Computed values

- Pa2N3Cl in C2/m: r2SCAN+rVV10 CBM effective mass 5.80 m₀
- tetragonal Ca2Ge7O16 in P-4b2: DFT-r2SCAN mean Ca Bader volume 12.0 Å³, mean Ge Bader volume 7.0 Å³, mean O Bader volume 14.1 Å³
- La4Cu3Sb8 in P-4m2: r2SCAN+rVV10 real dielectric function ε1(633 nm) 5.0, ε2 at 633 nm 12
- CsPbYBr6 in P312: r2SCAN shifted to the HSE06 gap + spin-orbit coupling long-wavelength refractive index 1.84, ε∞ 3.40, refractive index at 589 nm 1.91, birefringence in the long-wavelength limit 0.041, birefringence Δn at 589 nm 0.052, Abbe number Vd 18
- trigonal RbScW2O8 in P-3m1: r2SCAN shifted to the HSE06 gap long-wavelength refractive index 1.77, ε∞ 3.12, refractive index at 589 nm 1.80, birefringence in the long-wavelength limit 0.037, birefringence Δn at 589 nm 0.038, Abbe number Vd 37
- Sc2Mg2AgAu2Zn in P-4m2: DFT-r2SCAN abs(CQ) for Mg 0.726 MHz, highest ν_NQR(Mg) 0.200 MHz
- Zr2Zn2GaAl in P-6m2: DFT-r2SCAN zz component of the Zr electric-field-gradient tensor in its principal axis system -10.6 ×10²¹ V/m², η of the EFG at Zr 0.00, abs(CQ) for Zr 45.3 MHz, highest ν_NQR(Zr) 13.6 MHz, zz component of the Ga electric-field-gradient tensor in its principal axis system 5.35 ×10²¹ V/m², η of the EFG at Ga 0.00
- Sr13Ca2 in P-1: DFT-r2SCAN volume per atom 54.8 A^3/atom